- OH-terminated α-cristobalite SiO₂(101), 4.9 single SiOH/nm², reaction O-SiH(NMe2)2* + NH3 → O-SiH(NH2)(NMe2)* + HNMe2 (co-reactant's ligand exchange; following O-H* + SiH(NMe2)3 → O-SiH(NMe2)2* + HNMe2; the grafted Si is bonded to one O of the surface), 1.63 nm² simulation cell: rev-vdW-DF2//r²SCAN+rVV10 (remark: not checked against measurements) adsorption energy prior to reaction, negative for binding -0.66 eV, ΔE_rxn from the separated reactants to the separated products 0.27 eV, reaction energy from separated reactants to separated products, best site found -0.06 eV, energy change from separated reactants to products still adsorbed on the surface -0.46 eV, product desorption energy 0.74 eV
- clean ruthenium (0001) surface, reaction HfCp(NMe2)3 → Hf(C5H5)(NMe2)2* + NMe2* (HfCp(NMe2)3 = (cyclopentadienyl)tris(dimethylamido)hafnium) at a full inhibitor layer of bis(dimethylamino)dimethylsilane (bound by SiMe2(NMe2)2 → SiC6H17N2* + ½ H2; 1.9 per nm²), 1.57 nm² periodic slab model: r²SCAN+rVV10 (remark: not checked against measurements; a product has no bond to the surface, and might desorb; the inhibitors move aside, over an unknown barrier) ΔE_rxn (separated reactants → adsorbed products) 0.80 eV
- (001) face of bare monoclinic HfO₂, ordered monolayer of the phosphonic acid C12H27O3P (R-PO(OH)2 → RPO3H* + H*, R = dodecyl, H* on a surface anion): optB88-vdW on rev-vdW-DF2 geometries (remark: not checked against measurements; a small difference, which magnifies errors; at one density or more, includes a rearrangement of the surface; at one density or more, protons moved, so the layer isn't quite the equation's product) reaction energy per additional molecule as coverage goes from 2.53 to 3.79 nm⁻² (negative if favourable) -4.5 eV
- diamond cubic elemental silicon in No. 227, arsenic-vacancy complex, μ_tot(q = +1) = 0 μB, μ_tot(q = 0) = 1 μB: HSE06 (remark: such values missed their lab check) FWHM at 0 K of the luminescence from electron capture by a centre of charge +1 0.13 eV